Calculated properties

palladium gold oxide PdAuO2 (No. 12) | r2SCAN meta-GGA | maximum local moment m_max: 0.47 Bohr magnetons | Js: 0.00 T | absolute spin polarisation at the Fermi level: 0.00 % | energy gain of the FM state over the most stable alternative spin configuration: -9 meV per magnetic atom
intermetallic Ti2MoTl (No. 123) | r2SCAN meta-GGA (remark: the magnetic order is undecided) | net magnetization: 0.00 Bohr magnetons per atom